Calculated properties

Q³ α-cristobalite SiO2(101) surface (4.9 SiOH nm⁻²), band of the Si-O stretch of OH bonded to Hf and Si (one mode per cell) at the reacting site before the step O-HfBr3* + H2S → O-HfBr2(SH)* + HBr (earlier: HfBr4 binds at O-H and loses Br as HBr), A_cell = 1.6 nm² by DFT-PBEsol (remark: such values missed their lab check in r2SCAN+rVV10; less sure, as it couples to atoms that were held) => harmonic wavenumber 804 cm-1